Compound & Symmetry & Theory & Result \\
\hline
Ti4VSi3 & I4/mcm & DFT-r2SCAN & mean Bader effective charge Q_B of Ti 1.14 e; mean Bader effective charge Q_B of V 0.60 e; mean Bader effective charge Q_B of Si -1.72 e \\
Li3HoEr2Se6 & C2/m & DFT-r2SCAN & mean Bader effective charge Q_B of Li 0.91 e; mean Bader effective charge Q_B of Ho 1.89 e; mean Bader effective charge Q_B of Er 1.90 e; mean Bader effective charge Q_B of Se -1.40 e \\
Sr3Pd2Ga3 & Cmcm & DFT-r2SCAN & mean Bader effective charge Q_B of Sr 1.32 e; mean Bader effective charge Q_B of Pd -1.22 e; mean Bader effective charge Q_B of Ga -0.50 e \\
K2Hg2HfI6 & C2/m & r2SCAN+rVV10 & mean Bader effective charge Q_B of K 0.84 e; mean Bader effective charge Q_B of Hg -0.04 e; mean Bader effective charge Q_B of Hf 2.08 e; mean Bader effective charge Q_B of I -0.61 e \\
TiNbMo4 & Cmmm & DFT-r2SCAN & mean Bader effective charge Q_B of Ti 1.19 e; mean Bader effective charge Q_B of Nb 0.48 e; mean Bader effective charge Q_B of Mo -0.42 e \\
CaIrGa6 & P4/mmm & DFT-r2SCAN & mean Bader effective charge Q_B of Ca 1.39 e; mean Bader effective charge Q_B of Ir -1.41 e; mean Bader effective charge Q_B of Ga 0.00 e \\
Sr6IrGa & Amm2 & DFT-r2SCAN & mean Bader effective charge Q_B of Sr 0.51 e; mean Bader effective charge Q_B of Ir -2.20 e; mean Bader effective charge Q_B of Ga -0.87 e \\
Co3Ir & I4/mmm & DFT-r2SCAN & mean Bader effective charge Q_B of Co 0.29 e; mean Bader effective charge Q_B of Ir -0.86 e \\
Cs3HI2 & P-3m1 & r2SCAN+rVV10 & mean Bader effective charge Q_B of Cs 0.80 e; mean Bader effective charge Q_B of H -0.78 e; mean Bader effective charge Q_B of I -0.81 e \\
ordered Ba0.5Ca0.5In0.5Ga0.5 & F-43m & DFT-r2SCAN & mean Bader effective charge Q_B of Ba 1.04 e; mean Bader effective charge Q_B of Ca 1.33 e; mean Bader effective charge Q_B of In -1.22 e; mean Bader effective charge Q_B of Ga -1.16 e \\
Ag2MnAlTe4 & I-4 & r2SCAN+rVV10 & mean Bader effective charge Q_B of Ag 0.15 e; mean Bader effective charge Q_B of Mn 0.94 e; mean Bader effective charge Q_B of Al 1.98 e; mean Bader effective charge Q_B of Te -0.81 e \\
Y5Co4 & C2/m & DFT-r2SCAN & mean Bader effective charge Q_B of Y 1.37 e; mean Bader effective charge Q_B of Co -1.72 e \\
Y2Au4Ga3Ge & P-4m2 & DFT-r2SCAN & mean Bader effective charge Q_B of Y 1.80 e; mean Bader effective charge Q_B of Au -1.15 e; mean Bader effective charge Q_B of Ga 0.30 e; mean Bader effective charge Q_B of Ge 0.09 e \\
Cs2NaErCl6 & Fm-3m & r2SCAN+rVV10 & mean Bader effective charge Q_B of Cs 0.88 e; mean Bader effective charge Q_B of Na 0.88 e; mean Bader effective charge Q_B of Er 2.12 e; mean Bader effective charge Q_B of Cl -0.79 e \\
BaAg4Al6 & P-6m2 & DFT-r2SCAN & mean Bader effective charge Q_B of Ba 1.18 e; mean Bader effective charge Q_B of Ag -1.64 e; mean Bader effective charge Q_B of Al 0.89 e \\
VB3 & Amm2 & DFT-r2SCAN & mean Bader effective charge Q_B of V 1.32 e; mean Bader effective charge Q_B of B -0.44 e \\